* Br-terminated Ge(100)-(2×1) (one Br per dimer atom), etch step (*Ge)2GeBr2 + HCl(g) → (*Ge)GeBr2Cl + *GeH (HCl breaking the Ge-Ge back bond; once the site has reacted with 1 Br2), 1.28 nm² surface cell: HSE06-D3(BJ)//r2SCAN+rVV10 (remark: r2SCAN+rVV10 missed its lab check on barriers; includes the strain of a crowded layer; one ligand starts as a bridge to another atom; other bonds change too) activation barrier (from the adsorbed state) 1.30 eV, transition-state energy (relative to the separated reactants) 1.09 eV, reverse barrier 1.36 eV, overall barrier (largest rise from any state to a later one) 1.30 eV
* (101)-oriented alpha-cristobalite SiO$_2$ with a silanol number of 4.9 OH/nm2 (all single silanols), reaction Si-O-H* + InMe3 → Si-O-InMe2* + CH4 (next cycle's ligand exchange; following O-H* + SiCl4 → O-SiCl3* + HCl and then O-SiCl3* + H2O → O-SiCl2(OH)* + HCl and then O-SiCl2(OH)* + H2O → O-SiCl(OH)2* + HCl and then O-SiCl(OH)2* + H2O → O-Si(OH)3* + HCl; the grafted Si is bonded to one O of the surface), 1.63 nm² supercell: HSE06-D3(BJ)//r2SCAN+rVV10 with a ωB97M-V cluster correction (remark: r2SCAN+rVV10 missed its lab check on barriers) activation barrier (from the adsorbed state) 0.80 eV, transition-state energy (relative to the separated reactants) -0.14 eV, reverse barrier (from the adsorbed products) 1.58 eV, overall barrier (largest rise from any state to a later one, desorption included) 0.80 eV
* amorphous Si$_3$N$_4$ with F and NH surface densities of 4.3 and 4.3 nm⁻², respectively, etch step (*N)2(*NH)SiF + HF(g) → (*N)(*NH)SiF2 + *NH (HF breaking the Si-N back bond (to *N)), at the silicon atom that originally has one 1.59 Å Si-F bond and 1.69, 1.80 and 1.84 Å Si-N bonds, losing the 1.80 Å bond, 1.16 nm² per cell: HSE06-D3(BJ)//r2SCAN+rVV10 (remark: r2SCAN+rVV10 missed its lab check on barriers; its edge-sharing tetrahedra may be unusually reactive; one patch of a glass that a learned potential made; one site of one small amorphous model; the surface is metastable, as it has a lower form) activation barrier (from the adsorbed state) 1.29 eV, transition-state energy (relative to the separated reactants) 0.82 eV